Computed values

Q: What does the RPA on formation and cohesion (on r²SCAN's orbitals) give for arsenopyrite (iron arsenic sulfide) (remark: from grey As)?
A: The formation energy in the random phase approximation is -0.47 eV atom⁻¹.

Task: estimate the DFT-r2SCAN result for the yttrium scandium sulfide YSc$_{2}$S$_{4}$ (C2/m).
Answer: net magnetization 0.0 Bohr magnetons per atom

Task: estimate the r²SCANh result for La17Bi6ScO36 (P1).
Answer: volume per atom 18 Å³ per atom

Task: estimate the DFT-HSE06 result for α-zinc phosphide (P4$_{2}$/nmc).
Answer: theoretical VBM–CBM gap 1.2 eV
Experimentally, it has a band gap of 1.5 eV (300 K, direct).

Q: What does r²SCAN+rVV10 give for the rubidium aluminum antimonide Rb$_{2}$Al$_{2}$Sb$_{3}$ (C2/m)?
A: The net magnetization is 0.0 Bohr magnetons per atom.

Task: estimate the DFT-r2SCAN result for the (1 1 0) surface of intermetallic TiMo$_{8}$ (I4/mmm) (remark: on the Mo side of (110), next to Mo).
Answer: kinetic barrier to dissociation of surface-bound H$_{2}$ with the r2SCAN meta-GGA 0.06 eV, E$_{ads}$(dissociated H$_{2}$, adjacent fragments, r2SCAN) -1.52 eV and E$_{TS}$ for H$_{2}$ dissociation in r2SCAN -0.39 eV

Q: What does r²SCAN+rVV10 give for the platinum indium gallium antimonide PtIn$_{16}$Ga$_{15}$Sb$_{32}$ (I$\bar{4}$m2)?
A: The shear modulus G is 23 GPa and the E is 60 GPa.

Q: What does r²SCAN+rVV10 give for the (0 1 0) surface of AsBeGeP (Cc)?
A: The E$_{vac}$ − E$_{VBM}$ is 5.4 eV.

Q: What does DFT-HSE06 give for the calcium titanium tin oxide CaTi$_{2}$SnO$_{6}$ (Pmn2$_{1}$)?
A: The theoretical VBM–CBM gap is 2.1 eV.

Task: estimate the r²SCAN+rVV10 result for intermetallic Ce$_{3}$Pd$_{3}$Bi$_{4}$ (I$\bar{4}$3d) (remark: the magnetic order is undecided).
Answer: max. atomic moment 0.88 Bohr magnetons, spontaneous magnetization 0.04 T and magnitude of the spin polarisation of the Fermi-level density of states 13 %

Task: estimate the the RPA on formation and cohesion (on r²SCAN's orbitals) result for FeAsSe (P21/c).
Answer: atomisation energy per atom within the random phase approximation (RPA) 3.49 eV atom⁻¹

Task: estimate the DFT-HSE06 result for InAlN2 (Pna21).
Answer: volume per atom 13 Å³ per atom

Q: What does DFT-r2SCAN give for pyrochlore Ca$_{2}$O$_{7}$Ru$_{2}$?
A: The bulk modulus is 168 GPa.

Q: What does DFT-r2SCAN give for Ti3ON (Imm2)?
A: The theoretical VBM–CBM gap is 0.0 eV.

Task: estimate the the study of a defect in DD-RSH-CAM (on r²SCAN+rVV10's structures) result for the point defect V$_\text{Br}$ in cesium barium bromide Cs$_{6}$BaBr$_{8}$ (R$\bar{3}$).
Answer: defect acceptor level above the VBM (DD-RSH-CAM) 7.14 eV, depth of the deepest CTL from the closest band edge (DD-RSH-CAM functional) 1.35 eV and anion-vacancy donor transition level below E$_{C}$ calculated with DD-RSH-CAM 1.35 eV

Q: What does RPBE give for the (1 0 0) surface of vanadium ruthenium silicide VRu$_{4}$Si$_{3}$ (P4/mmm) (remark: on the VRu2Si side of (100))?
A: The activation barrier E$_{a}$ for dissociating gaseous H$_{2}$ on the surface, calculated with the RPBE functional is 0.00 eV.

Q: What does DFT-r2SCAN give for C$_{3}$La$_{2}$N$_{6}$ (R$\bar{3}$c)?
A: The formation enthalpy is -0.9 eV atom⁻¹.
Experimentally, C3La2N6 (phase not stated) has a formation enthalpy of -229 kcal/mol (298 K).

Q: What does DFT-r2SCAN give for the yttrium palladium germanide Y$_{3}$PdGe$_{3}$ (C2/m)?
A: The shear modulus G is 57 GPa and the E is 143 GPa.

Task: estimate the DFT-r2SCAN result for the (1 0 0) surface of lutetium bismuth manganese oxide Lu$_{7}$Bi$_{8}$MnO$_{32}$ (C2).
Answer: γ$_{surf}$ 1.0 J/m²

Q: What does DFT-r2SCAN give for the (1 1 0) surface of CuPSiZr (P4/nmm)?
A: The γ$_{surf}$ is 1.7 J/m².

Q: What does DFT-HSE06 give for the beryllium gallium oxide BeGa$_{2}$O$_{4}$ (P2$_{1}$/m)?
A: The theoretical VBM–CBM gap is 4.7 eV.

Task: estimate the DFT-r2SCAN result for the (10$\bar{1}$1) surface of magnesium nickel antimonide MgNi$_{2}$Sb (P6$_{3}$/mmc) (no spin).
Answer: γ$_{surf}$ 1.3 J/m²

Q: What does the study of a defect (r²SCAN, against HSE06's band edges) give for the point defect Cd$_\text{Si}$ in moissanite-6H (silicon carbide)?
A: The defect formation energy at mid-gap under the most favorable growth conditions is 5.41 eV.

Task: estimate the DFT-HSE06 result for Sc7CrW12O48 (P1).
Answer: theoretical VBM–CBM gap 5.0 eV

Q: What does r²SCAN+rVV10 give for the scandium sulfide Sc$_{6}$S$_{5}$ (C2/m)?
A: The crystal density is 3.51 g/cm³, the decomposition energy ΔE$_{d}$ (compound minus competing phases) is 5 meV atom⁻¹, the cohesive energy E$_{c}$ is 5.66 eV atom⁻¹ and the density of states at the Fermi level is 0.43 per eV per atom.

Task: estimate the DFT-r2SCAN result for the (1 1 2) surface of intermetallic Tb$_{2}$Ni$_{2}$Zn (Immm) (no spin).
Answer: γ$_{surf}$ 1.3 J/m²

Q: What does DFT-r2SCAN give for the (0 1 2) surface of nickel palladium silicide NiPd$_{3}$Si$_{4}$ (P2$_{1}$/m) (no spin)?
A: The γ$_{surf}$ is 1.3 J/m².

Q: What does the study of a defect (r²SCAN, against HSE06's band edges) give for the point defect Ge$_\text{N}$ in B$_{9}$MgN (R$\bar{3}$m)?
A: The defect formation energy at mid-gap under the most favorable growth conditions is 4.51 eV and the formation energy of the defect on its preferred site (Fermi level at midgap, most favourable chemical potentials) is 4.51 eV.

Task: estimate the the study of a defect (r²SCAN, against HSE06's band edges) result for the point defect Pd$_\text{Al}$ in indium aluminum phosphide InAl$_{3}$P$_{4}$ (P$\bar{4}$3m).
Answer: defect formation energy at mid-gap under the most favorable growth conditions 2.32 eV

Q: What does DFT-r2SCAN give for the (1 0 2) surface of indium aluminum arsenide In$_{3}$AlAs$_{4}$ (I$\bar{4}$2m)?
A: The E$_{vac}$ − E$_{VBM}$ is 5.2 eV.

Task: estimate the r²SCAN (on a learned potential's structures, which DFT didn't relax again where its forces were small, with any size correction from that potential's own relaxations) result for γ-calcium orthogermanate (ion: H, by: interstitial, directions: 3).
Answer: hydrogen interstitial migration energy for three-dimensional diffusion 0.951 eV

Q: What does DFT-r2SCAN give for CaY3Au2 (Pmc21)?
A: The net magnetization is 0.0 Bohr magnetons per atom.